{"compound": "FeNiPtTi", "space_group": "No. 47", "method": "r²SCAN", "average Bader volume per Ti atom [Å^3]": 9.1, "average Bader volume per Fe atom [Å^3]": 11.7, "average Bader volume per Ni atom [Å^3]": 12.3, "average Bader volume per Pt atom [Å^3]": 19.3}
{"compound": "Ba2Pt4Ga3Ge", "space_group": "P-4m2", "method": "r²SCAN", "average Bader volume per Ba atom [Å^3]": 23.7, "average Bader volume per Pt atom [Å^3]": 25.1, "average Bader volume per Ga atom [Å^3]": 14.9, "average Bader volume per Ge atom [Å^3]": 17.1}
{"compound": "BaCeCuTeSe2", "space_group": "Cmcm", "method": "r2SCAN+rVV10", "average Bader volume per Ba atom [Å^3]": 28.2, "average Bader volume per Ce atom [Å^3]": 21.3, "average Bader volume per Cu atom [Å^3]": 15.6, "average Bader volume per Te atom [Å^3]": 40.4, "average Bader volume per Se atom [Å^3]": 36.8}
{"compound": "AgHfSSe2Tl", "space_group": "No. 11", "method": "r2SCAN+rVV10", "average Bader volume per Tl atom [Å^3]": 28.9, "average Bader volume per Ag atom [Å^3]": 18.5, "average Bader volume per Hf atom [Å^3]": 12.8, "average Bader volume per Se atom [Å^3]": 29.3, "average Bader volume per S atom [Å^3]": 25.4}
{"compound": "YZr5Al3", "space_group": "P63/mcm", "method": "r²SCAN", "average Bader volume per Y atom [Å^3]": 17.4, "average Bader volume per Zr atom [Å^3]": 19.7, "average Bader volume per Al atom [Å^3]": 25.3}
{"compound": "Ga2Sc8Si", "space_group": "No. 12", "method": "r²SCAN", "average Bader volume per Sc atom [Å^3]": 15.9, "average Bader volume per Ga atom [Å^3]": 35.1, "average Bader volume per Si atom [Å^3]": 36.7}
{"compound": "AgAsGeO5", "space_group": "No. 15", "method": "r²SCAN", "average Bader volume per Ag atom [Å^3]": 16.8, "average Bader volume per Ge atom [Å^3]": 6.2, "average Bader volume per As atom [Å^3]": 7.4, "average Bader volume per O atom [Å^3]": 12.4}
{"compound": "HgSn2As2", "space_group": "R-3m", "method": "r2SCAN+rVV10", "average Bader volume per Hg atom [Å^3]": 28.4, "average Bader volume per Sn atom [Å^3]": 23.3, "average Bader volume per As atom [Å^3]": 26.0}
{"compound": "AgCl6LiRh", "space_group": "No. 163", "method": "r²SCAN", "average Bader volume per Li atom [Å^3]": 3.4, "average Bader volume per Ag atom [Å^3]": 18.1, "average Bader volume per Rh atom [Å^3]": 12.9, "average Bader volume per Cl atom [Å^3]": 25.9}
{"compound": "BaCdF7Ga", "space_group": "No. 15", "method": "r²SCAN", "average Bader volume per Ba atom [Å^3]": 23.7, "average Bader volume per Cd atom [Å^3]": 13.7, "average Bader volume per Ga atom [Å^3]": 6.4, "average Bader volume per F atom [Å^3]": 13.6}
{"compound": "Au2Zn4Zr3", "space_group": "No. 12", "method": "r²SCAN", "average Bader volume per Zr atom [Å^3]": 15.1, "average Bader volume per Au atom [Å^3]": 23.9, "average Bader volume per Zn atom [Å^3]": 15.8}
{"compound": "Pt5Zn2Ge", "space_group": "Pbam", "method": "r²SCAN", "average Bader volume per Pt atom [Å^3]": 17.3, "average Bader volume per Zn atom [Å^3]": 9.8, "average Bader volume per Ge atom [Å^3]": 11.3}
{"compound": "Ba2CuF14MgNi2", "space_group": "No. 2", "method": "r2SCAN+U", "average Bader volume per Ba atom [Å^3]": 22.9, "average Bader volume per Cu atom [Å^3]": 7.4, "average Bader volume per Mg atom [Å^3]": 5.0, "average Bader volume per Ni atom [Å^3]": 7.5, "average Bader volume per F atom [Å^3]": 12.8}
{"compound": "Mg2Sn2Y", "space_group": "No. 123", "method": "r²SCAN", "average Bader volume per Y atom [Å^3]": 19.5, "average Bader volume per Mg atom [Å^3]": 9.0, "average Bader volume per Sn atom [Å^3]": 44.3}
{"compound": "AlC2Mn4Zn", "space_group": "No. 187", "method": "r²SCAN", "average Bader volume per Mn atom [Å^3]": 10.7, "average Bader volume per Zn atom [Å^3]": 15.8, "average Bader volume per Al atom [Å^3]": 14.0, "average Bader volume per C atom [Å^3]": 9.3}
{"compound": "tantalum ditelluride", "space_group": "No. 166", "method": "r2SCAN+rVV10", "average Bader volume per Ta atom [Å^3]": 15.7, "average Bader volume per Te atom [Å^3]": 33.6}
{"compound": "zinc oxide", "space_group": "No. 160", "method": "r²SCAN", "average Bader volume per Zn atom [Å^3]": 10.5, "average Bader volume per O atom [Å^3]": 13.1}
{"compound": "C4H14Na2O9S4", "space_group": "No. 7", "method": "r2SCAN+rVV10", "average Bader volume per Na atom [Å^3]": 8.3, "average Bader volume per H atom [Å^3]": 4.3, "average Bader volume per C atom [Å^3]": 8.9, "average Bader volume per O atom [Å^3]": 17.7, "average Bader volume per S atom [Å^3]": 15.9}
{"compound": "MgAgGa", "space_group": "P-62m", "method": "r²SCAN", "average Bader volume per Mg atom [Å^3]": 6.3, "average Bader volume per Ag atom [Å^3]": 25.0, "average Bader volume per Ga atom [Å^3]": 21.8}
{"compound": "Si6Ti2V", "space_group": "No. 21", "method": "r²SCAN", "average Bader volume per Ti atom [Å^3]": 9.5, "average Bader volume per V atom [Å^3]": 10.2, "average Bader volume per Si atom [Å^3]": 15.3}
{"compound": "MgPd5Se", "space_group": "P4/mmm", "method": "r²SCAN", "average Bader volume per Mg atom [Å^3]": 5.4, "average Bader volume per Pd atom [Å^3]": 18.1, "average Bader volume per Se atom [Å^3]": 16.0}
{"compound": "Br6NaNiRb2", "space_group": "No. 166", "method": "r2SCAN+U+rVV10", "average Bader volume per Rb atom [Å^3]": 29.4, "average Bader volume per Na atom [Å^3]": 8.6, "average Bader volume per Ni atom [Å^3]": 10.5, "average Bader volume per Br atom [Å^3]": 36.8}
{"compound": "Cu11Ga9", "space_group": "No. 12", "method": "r²SCAN", "average Bader volume per Cu atom [Å^3]": 12.7, "average Bader volume per Ga atom [Å^3]": 14.9}
{"compound": "Au2CaSr2", "space_group": "No. 127", "method": "r²SCAN", "average Bader volume per Sr atom [Å^3]": 21.8, "average Bader volume per Ca atom [Å^3]": 25.8, "average Bader volume per Au atom [Å^3]": 41.8}
{"compound": "CuMg2Zn", "space_group": "No. 63", "method": "r²SCAN", "average Bader volume per Mg atom [Å^3]": 6.8, "average Bader volume per Cu atom [Å^3]": 22.0, "average Bader volume per Zn atom [Å^3]": 30.9}
{"compound": "In2Si2Zr5", "space_group": "No. 64", "method": "r²SCAN", "average Bader volume per Zr atom [Å^3]": 16.6, "average Bader volume per In atom [Å^3]": 30.0, "average Bader volume per Si atom [Å^3]": 22.4}
{"compound": "Al5CaPt2", "space_group": "No. 71", "method": "r²SCAN", "average Bader volume per Ca atom [Å^3]": 14.4, "average Bader volume per Pt atom [Å^3]": 39.1, "average Bader volume per Al atom [Å^3]": 10.7}
{"compound": "InMg2Ni", "space_group": "No. 123", "method": "r²SCAN", "average Bader volume per Mg atom [Å^3]": 6.4, "average Bader volume per Ni atom [Å^3]": 27.5, "average Bader volume per In atom [Å^3]": 31.6}
{"compound": "SrAgAu", "space_group": "P-6m2", "method": "r²SCAN", "average Bader volume per Sr atom [Å^3]": 19.6, "average Bader volume per Ag atom [Å^3]": 26.6, "average Bader volume per Au atom [Å^3]": 31.4}
{"compound": "thulium(III) telluride", "space_group": "No. 70", "method": "r2SCAN+rVV10", "average Bader volume per Tm atom [Å^3]": 16.3, "average Bader volume per Te atom [Å^3]": 44.1}
{"compound": "tellurium tetrafluoride", "space_group": "No. 19", "method": "r2SCAN+rVV10", "average Bader volume per Te atom [Å^3]": 15.0, "average Bader volume per F atom [Å^3]": 13.9}
{"compound": "CFe2InMn", "space_group": "No. 12", "method": "r²SCAN", "average Bader volume per Mn atom [Å^3]": 11.1, "average Bader volume per Fe atom [Å^3]": 11.6, "average Bader volume per In atom [Å^3]": 18.6, "average Bader volume per C atom [Å^3]": 10.2}